Calculated properties

- free-standing α-PbO2-type (Pbcn) TiO2(001) slab with 7 cation layers, indexed on a 4.5 × 5.5 × 4.9 Å cell, bare: one-shot HSE06 on r2SCAN+rVV10 orbitals and geometries (remark: not checked against measurements; these methods wrongly put other TiO2 phases below rutile) energy above the bulk P42/mnm rutile phase 253.2 meV per cation, excess energy of the underlying bulk polymorph over bulk rutile (P42/mnm) -8.7 meV per cation